With rev-vdW-DF2, we obtain for RuCpEt(CO)2 adsorbed on TiN(111), with a full layer of O in the places of the next N, and H on one O in three (coverage 1.08 per nm², intact) (remark: not checked against measurements; an idealized termination) an adsorption energy, negative when adsorption is favourable of -0.81 eV.

Calculations on HfCp2Me2 adsorbed on diamond(100)-(2×1), with one H on each dimer atom (coverage 0.99 per nm², intact) with ωB97M-V//r²SCAN+rVV10 (remark: not checked against measurements) yield an adsorption energy, negative when adsorption is favourable of -0.76 eV.

Calculations on an In atom (bonded to 5 O; 2.66 Å from the defect) at interstitial H (charge -1; as a hydroxyl; nearest metals Zn at 2.5 Å, Ga at 2.5 Å, In at 2.7 Å, Ga at 2.8 Å and Ga at 2.8 Å) in amorphous oxide with a metal composition of In:Ga:Zn = 2:2:1 with LAK on r²SCAN geometries (remark: such values missed their lab check, which had only other elements; a learned potential made the glass; metals trap two of the electrons, and in HSE06 such forms are almost never as stable as charge +1) yield a ¹¹⁵In nuclear quadrupole coupling constant (C_Q) of 264 MHz.

Calculations on the reaction O-[C4H12NSi]* + HfCpCl3 → O-Hf(C5H5)Cl2* + [C4H12NSi]Cl (HfCpCl3 = trichloro(cyclopentadienyl)hafnium) at a full inhibitor layer of bis(dimethylamino)dimethylsilane (bound by SiMe2(NMe2)2 + H* → SiC4H12N* + C2H7N; 2.1 per nm²), less one molecule per cell, on a-SiO₂ with a surface OH coverage of 4.1 per nm² (1.45 nm² cell) with ωB97M-V//r²SCAN+rVV10 (remark: not checked against measurements; one patch of a glass that a learned potential made; the reference layer relaxed to a lower form; the slab has a lower form) yield an ETS relative to the separated reactants of 0.81 eV, an ETS − EIS, with the adsorbed state as initial state (IS) of 1.61 eV, a ΔE, separated reactants → adsorbed products of -0.11 eV and a reaction energy between isolated reactants and isolated products of 0.23 eV.

With r²SCAN-D4//ωB97X-D3(BJ), we obtain for gaseous GaBr2 (name: gallium dibromide) (remark: not checked against measurements) a vertical ionization potential of 8.96 eV, an adiabatic IP of 7.94 eV, an EA_vert of 2.36 eV, an adiabatic electron affinity of 2.99 eV and a VDE of the anion of 3.49 eV.

Calculations on the reaction Al(CH3)3* → Al(CH3)2* + CH3* on Al-terminated θ-CuAl2(001) precovered with 2.2 dmap per nm² (1.83 nm² cell, dmap: 1-dimethylamino-2-propoxide) with RPBE//rev-vdW-DF2 (remark: the surface itself rearranges; the layer rearranges into a higher form than its reference, and a lower one may exist; getting through the layer probably has a higher barrier) yield an Ea from the adsorbed reactant of 1.26 eV and a transition-state energy referenced to the vapor-phase reactant of 1.05 eV.

With ωB97M-V//ωB97X-D3(BJ), we obtain for the gas-phase dissociation SnMe(SiH3) → SnMe + SiH3 (remark: not checked against measurements) a BDE(0 K) of 2.20 eV.

With ωB97M-V/SMD//B3LYP-D4 with 12 explicit outer waters, we obtain for the aqueous ionization of [Al(C₄H₄O₆)(H₂O)₄]⁺ to [Al(C₄H₃O₆)(H₂O)₃] and H⁺ accompanied by H₂O loss (ligand, in any protonation state: L-tartrate) (remark: this method missed its lab check; the method's mean absolute error on like measurements is 1.6 log units) a pKa value at 25 °C of 2.5 and a standard Gibbs energy of reaction (ΔrG°) at 25 °C of 14.2 kJ mol⁻¹.

With LAK on r²SCAN geometries, we obtain for an O atom (bonded to 1 In and 2 Zn; 3.35 Å from the defect) at an O vacancy holding one H (charge +1; as H on metal; the missing O was bonded to 3 In; nearest metals In at 2.1 Å, In at 2.2 Å, In at 2.4 Å, In at 3.1 Å and In at 3.2 Å) in amorphous oxide with a metal composition of In:Ga:Zn = 4:2:3 (remark: such values missed their lab check; a learned potential made the glass) a ¹⁷O quadrupole coupling constant (C_Q) of 5.41 MHz.

With scalar-relativistic r²SCAN, we obtain for the Pd–Bi pair (neutral atoms, isolated) (lowest electronic state found, the interaction energy over the bare nuclei's repulsion) (remark: not checked against measurements) an interatomic screening function at 0.4 Å separation of 0.0615, an interatomic screening function at 0.45 Å separation of 0.0484, an interatomic screening function at 0.5 Å separation of 0.0389, an interatomic screening function at 0.6 Å separation of 0.0262, an interatomic screening function at 0.7 Å separation of 0.0178 and an interatomic screening function at 0.8 Å separation of 0.0121.

Calculations on tetrakis(dimethylamido)hafnium adsorbed on a full inhibitor layer of (dimethylamino)trimethylsilane (bound by SiMe3(NMe2) + H* → SiC3H9* + C2H7N; 2.0 per nm²) on β-Si₃N₄(0001) with 6.0 OH/nm² and 6.0 NH/nm² (1.50 nm² cell, gas at 10 Pa) with transition-state theory on rev-vdW-DF2//r²SCAN+rVV10 (remark: not checked against measurements; the slab has a lower form; with estimated vibrations) yield a log10 θeq of the intact molecule at 250 °C, neglecting reactions of -11.7.

With rev-vdW-DF2, we obtain for ZrCp(NMe2)3 adsorbed on bare Ir(111) (coverage 0.98 per nm², intact) (remark: at best metastable, as a reacted form is lower in r2SCAN+rVV10) a shortest adsorbate–surface N–Ir distance of 2.20 angstrom.

Calculations on an O atom (bonded to 3 Al at 1.79 to 1.82 Å; 2.4 Å from the defect's centre; 5.0 Å into the amorphous Al2O3 from the interface) at an O vacancy (charge +2; 4.2 Å into the amorphous Al2O3 from the interface) in a stack of a-Al₂O₃ on a-In₃GaZn₂O₈ with r²SCAN ΔSCF on HSE06 geometries (remark: atoms' shifts narrowly missed their lab check; one small model of the interface; includes a wider rearrangement of the stack; includes this model's interface dipole) yield an O 1s binding energy shift relative to the average inside the defect-free amorphous In₃GaZn₂O₈ of 2.01 eV.

With HSE, we obtain for O-vacancy defect near the interface of an amorphous SiO₂ film on amorphous InGaZnO₄ (1.5 Å into the amorphous SiO2 from interface 2, at a site bonded to 2 Si) (remark: one site in one model; one charge is only metastable; includes a wider rearrangement of the stack; the carrier is trapped on other atoms nearby; a lower state of another sort isn't counted; not converged with the cell's size; this method missed its lab check; includes rebonding) an E − EV of amorphous InGaZnO₄ for the vertical 0 → +1 transition of 0.78 eV, a reorganization energy in the final charge state, q = 0 → +1 of 2.12 eV and a ΔQ (+1/0) of 22.2 amu^½ Å.

With B2GP-PLYP-D3(BJ)//ωB97X-D3(BJ), we obtain for the gas-phase dissociative electron attachment e⁻ + InI3 → InI2 + I⁻ (remark: not checked against measurements) a 0 K thermochemical threshold energy of -0.35 eV.

Calculations on Ca_Ga in rhombohedral indium gallium zinc oxide (ZnInGaO₄) (#160) (ordered model, charge -1, no free-carrier scattering, 1e20 defects/cm³, averaged over directions) with HSE06 (partly with r²SCAN force constants) + T-matrix and Boltzmann transport (remark: the same calculation in r2SCAN missed its lab check on dopants that give free carriers; the defect's scattering is probably a little low; the real, disordered material conducts heat much less well; probably a little high, from the phonon mesh) yield a decrease in the lattice contribution to the thermal conductivity at 300 K of 10 % and an extra thermal resistivity at T = 300 K of 4.5 m K/kW.